{"formula": "platinum diselenide (PtSe₂)", "case": "nanosheet, uniaxially strained in-plane by -0.5%, normal to a shortest lattice vector", "xc": "PET-OMAD-S (machine-learned potential)", "lowest optical phonon at the zone centre (negative if imaginary) [cm⁻¹]": 177.6}